DFT results

* HfZrTa2NbC5 (Imm2), -3% biaxial strain in the (001) plane: DFT-PBEsol average DOS within approximately ±0.2 eV of the Fermi level 0.308 states/eV per atom, energy difference ΔE with respect to the unstrained lattice 44.39 meV per atom, half-trace of the in-plane stress tensor (compression negative) -21.53 GPa
* tetragonal FeRh4AuGa2 (P4/mmm, no. 123), (001) in-plane biaxial strain of -1.5%: DFT-PBEsol magnetic moment per atom 0.51 Bohr magnetons per atom